Simulation summary

Formula & Symmetry & Method & Volume [Å³/atom] \\
\hline
NbOBr$_{3}$ & C2/m & r2SCAN+D3(BJ) & 24.7 \\